Crystal & Case & Method & Remark & Result \\
\hline
gas-phase reaction HfH2 → HfH + H & - & a collision-limit estimate on PBE0-D3(BJ) & not checked against measurements; spin-orbit coupling is treated only roughly & log₁₀ of the upper-bound high-pressure-limit rate coefficient in s⁻¹ at 200 °C -16.6; log₁₀ of the upper-bound high-pressure-limit rate coefficient in s⁻¹ at 300 °C -11.0; log₁₀ of the upper-bound high-pressure-limit rate coefficient in s⁻¹ at 400 °C -7.0 \\
the gas-phase reaction Zn(iBu)Cl → ZnCl + iBu & - & a collision-limit estimate on ωB97M(2)//PBE0-D3(BJ) & not checked against measurements & log₁₀ of the upper-bound high-pressure-limit rate coefficient in s⁻¹ at 200 °C -14.8; log₁₀ of the upper-bound high-pressure-limit rate coefficient in s⁻¹ at 300 °C -8.8; log₁₀ of the upper-bound high-pressure-limit rate coefficient in s⁻¹ at 400 °C -4.6 \\
the gas-phase reaction Co(nacnac)3 → Co(nacnac)2 + nacnac & nacnac: N,N'-dimethyl-2,4-pentanediiminato & a collision-limit estimate on r2SCAN-D4//PBE0-D3(BJ) & not checked against measurements; the functionals disagree widely & log₁₀ of the upper-bound high-pressure-limit rate coefficient in s⁻¹ at 200 °C 8.6; log₁₀ of the upper-bound high-pressure-limit rate coefficient in s⁻¹ at 300 °C 11.4 \\
gas-phase reaction [LaPh3]2 → 2 LaPh3 & - & a collision-limit estimate on ωB97M-V//PBE0-D3(BJ) & not checked against measurements & log₁₀ of the upper-bound high-pressure-limit rate coefficient in s⁻¹ at 200 °C -9.2; log₁₀ of the upper-bound high-pressure-limit rate coefficient in s⁻¹ at 300 °C -3.7; log₁₀ of the upper-bound high-pressure-limit rate coefficient in s⁻¹ at 400 °C 0.2 \\
gas-phase reaction CoCp(CO)2 → CoCp(CO) + CO & - & a collision-limit estimate on r2SCAN-D4//PBE0-D3(BJ) & not checked against measurements & log₁₀ of the upper-bound high-pressure-limit rate coefficient in s⁻¹ at 200 °C -2.5; log₁₀ of the upper-bound high-pressure-limit rate coefficient in s⁻¹ at 300 °C 1.1; log₁₀ of the upper-bound high-pressure-limit rate coefficient in s⁻¹ at 400 °C 3.7 \\
gas-phase reaction S(OMe)2 → S(OMe) + OMe & - & a collision-limit estimate on CCSD(T)//PBE0-D3(BJ) & not checked against measurements & log₁₀ of the upper-bound high-pressure-limit rate coefficient in s⁻¹ at 200 °C -10.6; log₁₀ of the upper-bound high-pressure-limit rate coefficient in s⁻¹ at 300 °C -5.4; log₁₀ of the upper-bound high-pressure-limit rate coefficient in s⁻¹ at 400 °C -1.8 \\
gas-phase reaction ZnMeEt → ZnMe + Et & - & a collision-limit estimate on CCSD(T)//PBE0-D3(BJ) & not checked against measurements & log₁₀ of the upper-bound high-pressure-limit rate coefficient in s⁻¹ at 200 °C -14.2; log₁₀ of the upper-bound high-pressure-limit rate coefficient in s⁻¹ at 300 °C -8.5; log₁₀ of the upper-bound high-pressure-limit rate coefficient in s⁻¹ at 400 °C -4.5 \\
gas-phase reaction AlMeCl2(SMe2) → AlMeCl2 + Me2S & - & a collision-limit estimate on ωB97M(2)//PBE0-D3(BJ) & not checked against measurements & log₁₀ of the upper-bound high-pressure-limit rate coefficient in s⁻¹ at 200 °C 6.9; log₁₀ of the upper-bound high-pressure-limit rate coefficient in s⁻¹ at 300 °C 8.8; log₁₀ of the upper-bound high-pressure-limit rate coefficient in s⁻¹ at 400 °C 10.2 \\